{"formula": "BaSrPtSi", "sg": "R3m, #160", "case": "(11-20) face, 10.7 Å slab", "xc": "N12", "WF [eV]": 2.3}
{"formula": "Sc₂NiIn", "sg": "P4/mmm, #123", "case": "(110) face, 11.2 Å slab", "xc": "HSE", "WF [eV]": 3.7}
{"formula": "Y₂ZrSb₃", "sg": "I4/mmm, #139", "case": "(100) face, 8.5 Å slab", "xc": "HSE", "WF [eV]": 3.8}
{"formula": "InAl2P2Sb", "sg": "I-4m2", "case": "(100) surface, 6.2 Å film", "xc": "DFT-LDA", "remark": "doubtful", "WF [eV]": 5.0}
{"formula": "Sr2PdIn2", "sg": "C2/m", "case": "(010) surface, 8.8 Å film", "xc": "HSE", "WF [eV]": 3.1}
{"formula": "RhPtGe", "sg": "F-43m, #216", "case": "(110) face, 8.1 Å slab", "xc": "r²SCAN+SOC", "WF [eV]": 4.9}
{"formula": "Sc₂TiZn₃", "sg": "P4/mmm, #123", "case": "(101) face, 12.3 Å slab", "xc": "GGA-PBEsol", "WF [eV]": 3.7}
{"formula": "Mg3Y3AgZn2", "sg": "P-62m", "case": "(10-10) surface, 12.9 Å film", "xc": "r²SCAN", "WF [eV]": 3.1}
{"formula": "AuSnBi", "sg": "F-43m, #216", "case": "(110) face, 4.8 Å slab", "xc": "r²SCAN+SOC", "WF [eV]": 4.2}
{"formula": "MgZnIn", "case": "(11-20)-oriented slab, ca. 9 Å thick, outermost indium exchanged for thallium", "xc": "GGA-PBEsol", "WF [eV]": 4.1}
{"formula": "TiRh2Sn", "sg": "I4/mmm", "case": "(100) surface, 6.1 Å film", "xc": "HSE", "WF [eV]": 4.2}
{"formula": "CaCu4Zn4", "sg": "I4/m", "case": "(101) surface, 7.6 Å film", "xc": "PBEsol+D3(BJ)", "WF [eV]": 4.1}
{"formula": "BaMg₂AuAg", "sg": "I4mm, #107", "case": "(100) face, 4.5 Å slab", "xc": "DFT-LDA", "WF [eV]": 2.4}
{"formula": "HfRhSi", "sg": "Pnma, #62", "case": "(010) face, 7.8 Å slab", "xc": "HSE", "WF [eV]": 4.4}
{"formula": "Y5RuCu4", "sg": "P4/mmm", "case": "(101) surface, 10.0 Å film", "xc": "rev-vdW-DF2", "WF [eV]": 3.6}
{"formula": "cobalt monosilicide", "sg": "P2₁/c, #14", "case": "(010) face, 8.7 Å slab", "measured": "CoSi (P213): work function = 4.87 eV (polycrystal)", "xc": "GGA-PBEsol", "WF [eV]": 4.6}
{"formula": "Au2Ag3", "sg": "R-3m", "case": "(0001) surface, 11.8 Å film", "xc": "r²SCAN", "WF [eV]": 4.5}
{"formula": "ReGaSi", "sg": "P4/nmm, #129", "case": "(110) face, 9.0 Å slab", "xc": "HSE", "WF [eV]": 4.3}
{"formula": "NbCrGaC", "sg": "P6₃mc, #186", "case": "(11-20) face, 6.0 Å slab", "xc": "HSE", "WF [eV]": 3.5}
{"formula": "La₄HfAs₅", "sg": "I4, #79", "case": "(100) face, 18.8 Å slab", "xc": "r²SCAN", "WF [eV]": 3.1}
{"formula": "TiTaNbRh", "sg": "P4mm", "case": "(110) surface, 9.0 Å film", "xc": "r²SCAN", "WF [eV]": 4.3}
{"formula": "Zr₃Se₄", "case": "(001)-oriented slab, thickness ≈ 12 Å", "xc": "BEEF-vdW", "WF [eV]": 4.9}
{"formula": "TiCo", "sg": "Cmcm, #63", "case": "(001) face, 4.0 Å slab", "xc": "HSE12", "WF [eV]": 4.0}
{"formula": "TiNb₂Ru₃", "sg": "P4/mmm, #123", "case": "(110) face, 4.3 Å slab", "xc": "HSE", "WF [eV]": 4.4}